Calculated properties

Within PBEsol, Al$_{6}$Ge$_{2}$Pt (#189) is found to have an electronic density of states near the Fermi level (within about 0.2 eV) of 0.281 states/eV per atom, a G$_{VRH}$ of 48.86 GPa, a VRH Young's modulus of 125.1 GPa, a C$_{11}$ of 171.0 GPa, a C$_{12}$ of 72.57 GPa and a C$_{13}$ of 53.79 GPa.

Within r2SCAN, InSnTi$_{6}$ (#200) is found to have an electronic density of states near the Fermi level (within about 0.2 eV) of 1.457 states/eV per atom, a G$_{VRH}$ of 48.44 GPa, a VRH Young's modulus of 127.9 GPa, a C$_{11}$ of 210.3 GPa, a C$_{12}$ of 72.55 GPa and a C$_{44}$ of 38.16 GPa.

zinc-blende GaN (F-43m) (+1.2% shear strain between [110] and [001]) was studied in LDA, where its theoretical electronic band gap equals 1.69 eV. When unstrained GaN (zincblende, F-43m) is measured, the band gap is 3.3 eV (0 K, direct).

Au$_{2}$NiSi (#119) was studied in vdW-DF-cx (remark: doubtful: it includes the strain energy of another functional's geometry), where its E$_{f}$ equals 0.05 eV atom⁻¹.

Within r2SCAN+rVV10, Br$_{3}$IO$_{2}$V$_{2}$ (#1) (remark: doubtful) is found to have a maximum atom-resolved spin moment of 0.826 μ_B.

CaLiMg (#107) was studied in LDA, where its V/N equals 25.4 Å³/atom.

Al$_{2}$Cd$_{2}$Se$_{5}$ (#164) was studied in HSE06+D3, where its V/N equals 24.5 Å³/atom.

CrF$_{5}$Rb$_{2}$ (#123) was studied in HSE06, where its maximum atom-resolved spin moment equals 2.559 μ_B.

Ag2P2O7 (C2/m) was studied in PBEsol, where its E$_{f}$ equals -1.45 eV atom⁻¹.

Within HSE06, InSc$_{2}$Zr (#123) (+1% equibiaxial strain in (001)) is found to have a theoretical electronic band gap of 0.00 eV.

Within PET-OMat-S+D3(BJ) (machine-learned potential), N$_{2}$PRb (#140) is found to have a bulk elastic modulus of 19 GPa.

Re$_{2}$S$_{3}$Te (#6) was studied in r2SCAN+D3(BJ), where its theoretical electronic band gap equals 0.00 eV.